Computed values

crystal & case & theory & remark & core-level Ru 3d5/2 binding energy (from the Fermi level, calibrated to one measured line) [eV] & core-level Ru 3d5/2 binding-energy shift (relative to the substrate's own line) [eV] \\
\hline
adsorbate-free Ru(0001) & surface Ru atom (bonded to 9 Ru, and to C and Hf of the adsorbate; 0.1 Å above the adsorbate-free surface's top heavy atom; one of 2 alike) beside intact adsorbed HfCp2Me2, coverage = 0.99/nm2 & PBEsol ΔSCF on r2SCAN+rVV10 geometries & its lab check passed, but had no case like this; partly dissociated, with a bond stretched by over 18% & 279.71 & -0.29 \\